DFT results

formula & case & functional & remark & log10 of the rate constant of the reaction from the adsorbed state in s⁻¹ (250 °C) \\
\hline
amorphous HfO$_2$ surface with an OH density of 6.7 nm⁻² & reaction O-[C3H9Si]* + HfCp(OMe)3 → O-Hf(C5H5)(OMe)2* + [C3H9Si]OMe (HfCp(OMe)3 = (cyclopentadienyl)trimethoxohafnium) at a full inhibitor layer of (dimethylamino)trimethylsilane (bound by SiMe3(NMe2) + H* → SiC3H9* + C2H7N; 2.5 per nm²), supercell area 1.19 nm², p$_{gas}$ = 10 Pa & transition-state theory on rev-vdW-DF2//r²SCAN+rVV10 & not checked against measurements; from a constrained structure, not a true saddle; one patch of a glass that a learned potential made; with estimated vibrations & -5.5 \\